{"compound": "ordered Hf0.5Zr0.5Fe2", "space_group": "F-43m", "system": "neutral Hf monovacancy (V_Hf), 24-atom supercell", "method": "DFT-LDA", "DOS within ~0.4 eV of EF [states/eV per atom]": 1.091, "spin polarization P close to the Fermi level [%]": -11.61, "net magnetic moment of the simulation cell (spin only) [Bohr magnetons]": 22.97, "maximum local spin moment [Bohr magnetons]": 1.788}
{"compound": "Sc2AuAl3 intermetallic", "space_group": "R-3m", "method": "HSEsol", "DOS within ~0.4 eV of EF [states/eV per atom]": 0.563}
{"compound": "Ag2GeTe3", "space_group": "Cm", "system": "neutral antisite Te on the Ge sublattice (Te_Ge), 30-atom supercell", "method": "MS-PBEl", "DOS within ~0.4 eV of EF [states/eV per atom]": 0.198}
{"compound": "Mn2Pt5Zn intermetallic", "space_group": "Pbam", "method": "SOGGA", "DOS within ~0.4 eV of EF [states/eV per atom]": 0.531, "spin polarization P close to the Fermi level [%]": 48.48, "maximum local spin moment [Bohr magnetons]": 3.765}
{"compound": "CaYIr4 intermetallic", "space_group": "F-43m", "method": "DFT (PBEsol)", "DOS within ~0.4 eV of EF [states/eV per atom]": 0.791}
{"compound": "HfZr4Nb2N7 (hafnium zirconium niobium nitride)", "space_group": "Cm", "system": "neutral Zr monovacancy (V_Zr) (site 4 of 4), 42-atom supercell", "method": "hybrid DFT (HSE06)", "DOS within ~0.4 eV of EF [states/eV per atom]": 0.272}
{"compound": "VPd3", "space_group": "Pm-3m", "system": "Mo substituting for V, 11.1% Mo", "method": "DFT (r2SCAN)", "remark": "doubtful: the average over energy may be far from the value at the Fermi level itself, and can even change the other way", "DOS within ~0.4 eV of EF [states/eV per atom]": 0.875, "spin polarization P close to the Fermi level [%]": 63.31}
{"compound": "Zr4Zn3Al", "space_group": "P4/mmm", "system": "neutral Zn vacancy (site 1 of 2), 32-atom cell", "method": "DFT (PBEsol)", "DOS within ~0.4 eV of EF [states/eV per atom]": 0.806}
{"compound": "Ba5Bi2P", "space_group": "P-1", "system": "Ge substituting for Bi, 1 in 8", "method": "hybrid DFT (HSE06)", "DOS within ~0.4 eV of EF [states/eV per atom]": 0.468}
{"compound": "Sn5Te6 (tin telluride)", "space_group": "C2/m", "method": "hybrid DFT (HSE06)", "DOS within ~0.4 eV of EF [states/eV per atom]": 0.438}
{"compound": "MoCrAs2P2", "space_group": "Cm", "method": "HSEsol", "DOS within ~0.4 eV of EF [states/eV per atom]": 0.145, "enthalpy of mixing ΔH_mix from the Cm end members MoCrAs4 and MoCrP4 [meV atom⁻¹]": 16.55}
{"compound": "ditantalum silicide", "space_group": "I4/mcm", "system": "K at the Ta position (K_Ta), substituted fraction x = 1/16", "method": "DFT (r2SCAN)", "DOS within ~0.4 eV of EF [states/eV per atom]": 0.524}
{"compound": "VMn2Al5", "space_group": "I4/mmm", "system": "Cd substituting for Mn, 1 in 8", "method": "DFT (r2SCAN)", "remark": "doubtful", "DOS within ~0.4 eV of EF [states/eV per atom]": 0.439, "spin polarization P close to the Fermi level [%]": -22.98, "net magnetic moment of the simulation cell (spin only) [Bohr magnetons]": 15.38, "maximum local spin moment [Bohr magnetons]": 2.994}
{"compound": "MoIr6Rh intermetallic", "space_group": "P-6m2", "system": "neutral Ir monovacancy (V_Ir) (site 2 of 2), 24-atom supercell", "method": "HSE12s", "DOS within ~0.4 eV of EF [states/eV per atom]": 0.764}
{"compound": "CuAl2-type AgIn2", "system": "Cu at the Ag position (Cu_Ag), substituted fraction x = 1/8", "method": "DFT (r2SCAN)", "DOS within ~0.4 eV of EF [states/eV per atom]": 0.363}
{"compound": "HfTiAuCu intermetallic", "space_group": "P4mm", "system": "Co at the Cu position (Co_Cu), x_Co = 25%", "method": "DFT (PBEsol)", "DOS within ~0.4 eV of EF [states/eV per atom]": 0.707}